{"compound": "RhK2CsO2", "space_group": "I4/mmm", "system": "+2% biaxial strain in the (001) plane", "method": "DFT-HSE06", "computed bandgap energy [eV]": 2.69}
{"compound": "CaSrCsO6I", "space_group": "R3", "method": "r2SCAN-L", "computed bandgap energy [eV]": 2.98}
{"compound": "Pt3SSe5", "space_group": "P31m", "system": "+0.5% uniaxial strain along [11-20]", "method": "vdW-DF3-opt1", "computed bandgap energy [eV]": 0.00}
{"compound": "Mg4Co2NiZn", "space_group": "R-3m", "method": "DFT-PBEsol", "computed bandgap energy [eV]": 0.00}
{"compound": "KCoBr3", "space_group": "P63/mmc", "system": "spins alternating (0001) planes", "method": "PBEsol+SOC", "computed bandgap energy [eV]": 0.00}
{"compound": "Na2VS2F", "space_group": "C2/m", "system": "at 4 GPa", "method": "DFT-HSE06", "remark": "doubtful", "computed bandgap energy [eV]": 1.61}
{"compound": "CsSrCO3F", "space_group": "P-6m2", "system": "-3% biaxial strain in the (11-20) plane", "method": "DD-PBE0", "computed bandgap energy [eV]": 8.21}
{"compound": "HfSi4C4Sn", "space_group": "Cm", "method": "DFT-HSE06", "computed bandgap energy [eV]": 0.00}
{"compound": "MnIrBi3", "space_group": "Cmmm", "method": "TM", "computed bandgap energy [eV]": 0.00}
{"compound": "Mo3S4Te2", "space_group": "P3m1", "method": "HSEsol", "computed bandgap energy [eV]": 0.00}
{"compound": "PbAu3Sr", "space_group": "P4/nmm", "method": "GAM", "computed bandgap energy [eV]": 0.00}
{"compound": "C4H4O2", "space_group": "P-1", "system": "at 1 GPa", "method": "DSH", "computed bandgap energy [eV]": 7.32}